According to HSE06, an O-on-N substitution (O_{N}) in monoclinic ordered Sc0.125Al0.875N (#8) (an ordered alloy, on the 2a site with 3 Al + 1 Sc neighbours at a mean 1.92 Å) has a distance from the O atom to its nearest neighbour, Al (charge 0) of 1.84 Å, a displacement of the O atom from the lattice site (charge 0) of 0.22 Å, a distance from the O atom to its nearest neighbour, Al (charge -1) of 1.75 Å and a displacement of the O atom from the lattice site (charge -1) of 0.95 Å.